tetragonal Cu2MoTe4 (I-42m)
functional: r2SCAN+rVV10
Cu–Te nearest-neighbor distance: 2.56 Å
Mo–Te nearest-neighbor distance: 2.57 Å

orthorhombic Pd2PtAl2 (Cmc2_1)
functional: r2SCAN
Pd 4d partial density of states at the Fermi level per eV per Pd atom: 0.20
Pt 5d partial density of states at the Fermi level per eV per Pt atom: 0.21
Al 3p partial density of states at the Fermi level per eV per Al atom: 0.28